First-principles data

With non-SCC DFTB (tight binding), we obtain for SiO₂ (Fd3̄m, cubic) (+1.5% strain applied along the [111] axis) an E_strain of 2.396 meV per atom and a uniaxial tensile stress (negative in compression) of 3.180 GPa. With DFT (r2SCAN), we obtain for K₂CO₃ (P2₁/m, monoclinic) (lattice parameters set to Ag₂CO₃ values) (remark: doubtful) a me* of 2.11 m0.